Calculations on an yttrium atom occupying a hafnium lattice site neighboring a zirconium atom occupying a hafnium lattice site in m-hafnium dioxide (charge +1, spin 1, about C1 symmetry, nucleus: Zr with 7 O at 2.00 to 2.27 Å, part of the defect, 3.65 Å from the atom with the most spin) with r2SCAN on HSE06 geometries (remark: the isotropic part is numerically unsure by about 3 MHz; the isotropic part lacks core polarization; in a test radical the isotropic part was over 25% off the all-electron value) yield an a_iso(⁹¹Zr) of 0.40 MHz. Calculations on the band of the N-C stretch of CH3 bonded to N (mixed with the C-C stretch of CH3 bonded to C; the lower in wavenumber of 2 such; one mode per cell) at the reacting site before the step (O)2Hf(NEtMe)2* + H2O → (O)2Hf(NEtMe)(OH)* + HNEtMe (earlier: Hf(NEtMe)4 binds at O-H and loses NEtMe as HNEtMe, then the grafted group loses NEtMe as HNEtMe to another O-H) on amorphous SiO2 with 4.1 OH/nm² (1.5 nm² cell) with r2SCAN+rVV10 (remark: not checked against measurements; one small patch, and a learned potential made the glass) yield an out-of-plane IR intensity per cell of 2.7 km/mol.